First-principles data

crystal; space group; case; method; remark; ionization energy [eV]
(10-14)-oriented rhombohedral YAlO3 surface; R-3c; -; DFT-r2SCAN; -; 6.74
Na4HgTe2; P4/mmm; (101) surface; DFT-r2SCAN; -; 3.79
(101)-oriented scheelite-type PbMoO4 surface; -; -; DFT-r2SCAN; -; 6.19
Ni(NO3)2·2H2O; P21/c; (100) surface; r2SCAN+U+rVV10; -; 7.47
(010)-oriented monoclinic ScGa3N4 surface; Cm; -; DFT-r2SCAN; -; 5.08
(001)-oriented monoclinic Ac2MgHfTe6 surface; P21/c; -; r2SCAN+rVV10; -; 5.29
(100)-oriented monoclinic RuTeS surface; P21/c; -; r2SCAN+rVV10; -; 4.70
(111)-oriented orthorhombic PrAlO3 surface; Pbcm; -; DFT-r2SCAN; 4f levels left out; 6.16
(10-10)-oriented trigonal NiAl2GeO6 surface; P-3m1; -; r2SCAN+U; -; 5.05
(20-1)-oriented monoclinic Sb2AsSe2 surface; C2/m; -; r2SCAN+D4; -; 4.42
(100)-oriented spinel ZnGa2O4 surface; Fd-3m; -; DFT-r2SCAN; -; 6.35
(11-20)-oriented hexagonal Be2AlCN surface; P63cm; -; DFT-r2SCAN; -; 4.56
(010)-oriented orthorhombic Sc2HfSiO4(AsO4)2 surface; Imma; -; DFT-r2SCAN; -; 7.46
(100)-oriented pyrite FeS2 surface; Pa-3; non-spin-polarized; DFT-r2SCAN; -; 5.22
BaSc2Te4; Pnma; (100) surface; DFT-r2SCAN; -; 4.22
(211)-oriented pyrochlore Hg2Ta2O7 surface; -; -; DFT-r2SCAN; -; 7.51
Ba2MgO3; Immm; (110) surface; DFT-r2SCAN; -; 3.46
(001)-oriented monoclinic Cs2W3O8F4 surface; C2; -; DFT-r2SCAN; -; 6.66
Nb3Te2I4; C2/m; (100) surface; r2SCAN+D4; -; 4.67
(101)-oriented trirutile Al2TeO6 surface; -; -; DFT-r2SCAN; -; 7.43
(10-10)-oriented hexagonal Na6WN4 surface; P63mc; -; DFT-r2SCAN; -; 2.16
(001)-oriented orthorhombic Sr3AlSb3 surface; Cmce; -; r2SCAN+rVV10; -; 3.73
(101)-oriented tetragonal KHf2N3 surface; I4/mmm; -; DFT-PBEsol; -; 3.16
AgIr(SO4)2; C2/m; (001) surface; DFT-r2SCAN; -; 4.75